LAK + Boltzmann transport with a constant mean free path predicts that PtLaGe (space group I4_1md) (structure optimized with r2SCAN) (remark: the same calculation in r2SCAN missed its lab check) has a Hall carrier density at 295 K from the absolute value of the average Hall coefficient of 2.79 ×10²² cm⁻³ and a Hall mobility at 295 K divided by the mean free path in nm of 1.00 cm²/Vs. LAK + Boltzmann transport with a constant mean free path gives Ru2LaGe2 (space group I4/mmm) (structure optimized with r2SCAN) (remark: the same calculation in r2SCAN missed its lab check; so anisotropic that a polycrystal's value can lie far from the mean) a Hall carrier density at 295 K from the absolute value of the average Hall coefficient of 2.64 ×10²² cm⁻³ and a Hall mobility at 295 K divided by the mean free path in nm of 1.37 cm²/Vs. PBEsol + Boltzmann transport with a constant mean free path predicts that β1-AlCu3 (structure optimized with r2SCAN) (remark: the same calculation in r2SCAN missed its lab check; the lattice has imaginary phonons at 295 K in one or more functionals) has a Hall carrier density at 295 K from the absolute value of the average Hall coefficient of 13.1 ×10²² cm⁻³ and a Hall mobility at 295 K divided by the mean free path in nm of 0.670 cm²/Vs. r²SCAN+SOC + Boltzmann transport with a constant mean free path predicts that Sn3Mg5K2 (space group I4/mmm) (structure optimized with r2SCAN) (remark: the same calculation in r2SCAN missed its lab check; so anisotropic that a polycrystal's value can lie far from the mean) has a Hall carrier density at 295 K from the absolute value of the average Hall coefficient of 0.150 ×10²² cm⁻³ and a Hall mobility at 295 K divided by the mean free path in nm of 3.76 cm²/Vs. r²SCAN+SOC + Boltzmann transport with a constant mean free path gives Cs7O (space group P-6m2) (structure optimized with r2SCAN) (remark: the same calculation in r2SCAN missed its lab check) a Hall carrier density at 295 K from the absolute value of the average Hall coefficient of 0.531 ×10²² cm⁻³ and a Hall mobility at 295 K divided by the mean free path in nm of 1.72 cm²/Vs. r²SCAN+SOC + Boltzmann transport with a constant mean free path predicts that zirconium thallium carbide (space group P6_3/mmc) (structure optimized with r2SCAN) (remark: the same calculation in r2SCAN missed its lab check; so anisotropic that a polycrystal's value can lie far from the mean) has a Hall carrier density at 295 K from the absolute value of the average Hall coefficient of 0.470 ×10²² cm⁻³ and a Hall mobility at 295 K divided by the mean free path in nm of 6.06 cm²/Vs. r²SCAN+SOC + Boltzmann transport with a constant mean free path gives PbCa3 (space group Pm-3m) (structure optimized with r2SCAN) (remark: the same calculation in r2SCAN missed its lab check; its Fermi surface is small, so slight doping could change this greatly; it has a gap, or nearly one, in some functional, so may be no metal; the lattice has imaginary phonons at 295 K in one or more functionals) a Hall carrier density at 295 K from the absolute value of the average Hall coefficient of 0.410 ×10²² cm⁻³ and a Hall mobility at 295 K divided by the mean free path in nm of 0.868 cm²/Vs. PBEsol + Boltzmann transport with a constant mean free path gives TlPd2 (space group Pnma) (crystal structure from r2SCAN, cell edges b, a, c in order of increasing length) (remark: the same calculation in r2SCAN missed its lab check; so anisotropic that a polycrystal's value can lie far from the mean) a Hall carrier density at 295 K from the absolute value of the average Hall coefficient of 9.95 ×10²² cm⁻³ and a Hall mobility at 295 K divided by the mean free path in nm of 0.434 cm²/Vs.